| Formula | Space group | System | Method | Remark | Result |
|---|---|---|---|---|---|
| bare amorphous InGaZnO4 | - | Al atom (bonded to 2 C and Cl, and to O of the surface) of intact adsorbed AlMe2Cl, coverage 0.86 per nm² | r²SCAN ΔSCF on r²SCAN+rVV10 geometries | its lab check passed, but had no case like this; one small patch, and a learned potential made the glass; its calibration, in a metal, may not carry over; at best metastable, as a reacted form is lower | core-level Al 2p3/2 binding energy (from the vacuum level of the adsorbate-free surface, calibrated to one measured line) 79.14 eV |
| tetragonal germania | - | As interstitial, ground-state configuration along the migration path | GGA-PBEsol | a rival form or path lies close; not checked against measurements | lowest principal value of the elastic dipole (positive if it expands the crystal) (charge +3, Fermi level at the valence band top) 27.8 eV; middle principal value of the elastic dipole (positive if it expands the crystal) (charge +3, Fermi level at the valence band top) 38.2 eV; highest principal value of the elastic dipole (positive if it expands the crystal) (charge +3, Fermi level at the valence band top) 38.9 eV |
| cyclic CH2CH2CH2CH2CH2 adsorbed on the Ir(211) surface | - | - | optB88-vdW//rev-vdW-DF2 | the same calculation in rev-vdW-DF2 missed its lab check on binding energies | harmonic free energy of adsorption at 10 Pa (200 °C) 0.31 eV; harmonic free energy of adsorption at 10 Pa (300 °C) 0.56 eV; harmonic free energy of adsorption at 10 Pa (400 °C) 0.79 eV |
| amorphous Si3N4 with 4.3 NH2 and 4.3 NH per nm² | - | reaction C2H5S2* + H* → ethanedithiol at a full inhibitor layer of 1,2-ethanedithiol (bound by ethanedithiol + NH2* → C2H5S2* + NH3; 3.4 per nm²), 1.16 nm² cell | rev-vdW-DF2//r²SCAN+rVV10 | r2SCAN+rVV10 missed its lab check on layers' densities and losses; its edge-sharing tetrahedra may be unusually reactive; one patch of a glass that a learned potential made; the reference surface relaxed to a lower form; the slab has a lower form | reaction energy (to the separated products) 3.28 eV |
| CHCHCHC adsorbed on Al/Ni-terminated NiAl(110) | - | - | rev-vdW-DF2 | this method missed its lab check | formation energy (against CH4(g) and H2(g)) 5.30 eV |
| anatase TiO2/GeO2 (001) superlattice | - | repeating sequence of 3 then 1 cation planes, unstressed cell | HSE06 on r²SCAN+rVV10 geometries | not checked against measurements | energy relative to 0.75 anatase TiO2 + 0.25 rutile GeO2 87.4 meV per formula unit |
| NH3 adsorbed on a freestanding MoS2 monolayer with one S vacancy per 16 top-layer S sites | - | 0.72 intact molecules per nm² | r²SCAN+rVV10 | - | shortest bond from adsorbate N to surface Mo 2.38 Å; shortest hydrogen bond (N-H···S, from the adsorbate's H to the acceptor) 2.45 Å; largest change in N-H bond length on adsorption 0.007 Å |
| diamond cubic Si | Fd-3m | Cl on Si's site, in its lowest form at each charge | HSE | the spin is unsure | transition level above the valence band top at a hydrostatic volume change of -1.5% (+2/+1) 0.162 eV; transition level above the valence band top at a hydrostatic volume change of +1.5% (+2/+1) 0.167 eV; transition level above the valence band top at -1% strain under uniaxial stress along [110] in the most favourable orientation (+2/+1) 0.069 eV; transition level above the valence band top at +1% strain under uniaxial stress along [110] in the most favourable orientation (+2/+1) 0.120 eV |